DFT results

Q: What does r2SCAN+U give for UCoSrBaO₆ (No. 86) (remark: the magnetic order is undecided)?
A: The largest atom-resolved magnetic moment is 2.61 Bohr magnetons, the magnetisation μ0M is 0.00 T and the lowest energy among non-FM spin configurations, referenced to FM is 0.0 meV per magnetic atom.

Q: What does r²SCAN give for CaCr2O4 (Pnma)?
A: The density ρ is 4.84 g/cc, the decomposition energy (negative if stable) is -67 meV per atom and the cohesive energy of the solid is 5.64 eV/atom.
In experiments on it, the density is 4.87 g/cm³ (β).

Q: What does r²SCAN give for Zr₄CsO₃N₃ (No. 11)?
A: The G-modulus is 33 GPa and the Young's modulus of elasticity is 88 GPa.

Q: What does r²SCAN give for Zr₁₁Pb₂N₁₀ (No. 164)?
A: The density ρ is 7.98 g/cc, the cohesive energy of the solid is 6.75 eV/atom and the N(EF) is 0.281 per eV per atom.

Q: What does HSE give for AlGaCu₂S₄ (No. 82)?
A: The calculated energy gap is 2.6 eV.

Q: What does r2SCAN+U give for Ni₄SiO₆ (No. 51)?
A: The calculated energy gap is 2.6 eV.

Task: estimate the r²SCAN result for SnHg₂SiP₄ (No. 82).
Answer: G-modulus 37 GPa and Young's modulus of elasticity 96 GPa

Task: estimate the r²SCAN result for Ba3Sr3Ga2N6 (P-6).
Answer: magnetic moment 0.0 μB per atom

Task: estimate the r2SCAN+rVV10 result for AcPS (Pnma).
Answer: magnetic moment 0.0 μB per atom

Task: estimate the r2SCAN+rVV10 result for AlGaMo (No. 153).
Answer: density ρ 7.14 g/cc, decomposition energy (negative if stable) 126 meV per atom, cohesive energy of the solid 4.41 eV/atom and N(EF) 0.39 per eV per atom

Q: What does r²SCAN give for GaSc₉N₉ (No. 123)?
A: The weighted surface energy of the Wulff shape is 0.72 J/m2, the largest {hkl} Wulff area fraction is 63 %, the flatness of the Wulff construction is 3.51, the elongation of the Wulff polyhedron is 1, the sphericity of the equilibrium crystal shape is 0.68 and the energy of formation of a 5 nm nanocrystal is -1.900 eV/atom.

Task: estimate the r2SCAN+rVV10 result for NaZnGa3GeTe4 (P213).
Answer: density ρ 5.30 g/cc, decomposition energy (negative if stable) 61 meV per atom and cohesive energy of the solid 3.03 eV/atom

Task: estimate the HSE result for Ta₂InBa₄TlO₁₂ (No. 148).
Answer: calculated energy gap 4.6 eV

Q: What does r²SCAN give for Au₅MgBa₃ (No. 62)?
A: The G-modulus is 16 GPa and the Young's modulus of elasticity is 42 GPa.

Task: estimate the G0W0 from r2SCAN result for MgBa₂Se₃ (No. 62).
Answer: calculated G₀W₀ gap 3.63 eV

Task: estimate the r²SCAN result for ZrAl26B54 (P6/mmm).
Answer: density ρ 3.30 g/cc, decomposition energy (negative if stable) 34 meV per atom, cohesive energy of the solid 5.42 eV/atom and N(EF) 0.14 per eV per atom

Task: estimate the r2SCAN+rVV10 result for the (100) surface plane of ordered InSb₀.₅As₀.₅ (No. 19).
Answer: ionisation energy 5.2 eV

Q: What does r²SCAN give for BiCs₂₀As₃S₁₆F₈ (No. 38)?
A: The ε_elec from r2SCAN is 2.88.

Task: estimate the r²SCAN result for the (101̄) surface plane of CeTe₂O₆ (No. 14).
Answer: ionisation energy 6.0 eV

Q: What does HSE give for BeCu₂SiTe₄ (No. 7)?
A: The calculated energy gap is 1.3 eV.

Q: What does r²SCAN give for Cu2MgSiS4 (Pmn21)?
A: The calculated energy gap is 2.2 eV.
Experiment gives Cu2MgSiS4 (Pmn21) a band gap of 3.2 eV (orthorhombic).

Task: estimate the r²SCAN result for the (001) surface of Be2Si2C3 (P42/nmc).
Answer: specific surface energy 1.7 J/m2

Task: estimate the r²SCAN result for Sc6Co16Si7 (Fm-3m).
Answer: G-modulus 96 GPa and Young's modulus of elasticity 241 GPa

Task: estimate the r²SCAN result for the (131) surface plane of Ni₅LiO₆ (No. 12).
Answer: ionisation energy 4.8 eV

Q: What does r²SCAN give for Ac2FeAlO6 (Fm-3m)?
A: The V/N is 12 Å^3/atom.

Q: What does r²SCAN give for the (001) surface plane of Ga₂AgZr₇ (No. 123)?
A: The specific surface energy is 1.4 J/m2.

Q: What does r²SCAN give for Al₂Mg₂₁O₂₄ (No. 12)?
A: The V/N is 9 Å^3/atom.

Task: estimate the r²SCAN result for Pt₂YCa₂ (No. 148).
Answer: G-modulus 24 GPa and Young's modulus of elasticity 64 GPa

Q: What does r2SCAN+rVV10 give for Hg₄Ge₂₃ (No. 223)?
A: The E_form is 0.0 eV/atom.

Q: What does GGA-PBEsol give for Ta3Sn (Pm-3n)?
A: The weighted surface energy of the Wulff shape is 2.17 J/m2, the flatness of the Wulff construction is 1, the elongation of the Wulff polyhedron is 1, the sphericity of the equilibrium crystal shape is 0.97 and the energy of formation of a 5 nm nanocrystal is 0.225 eV/atom.

Q: What does r2SCAN+rVV10 give for the (101̄7) surface plane of Al₃DyC₃ (No. 160)?
A: The specific surface energy is 2.0 J/m2.

Q: What does DD-RSH-CAM with spin-orbit coupling give for ZnMoO4 (P-1)?
A: The calculated energy by which the lowest direct gap exceeds the band gap with the DD-RSH-CAM functional is 0.04 eV.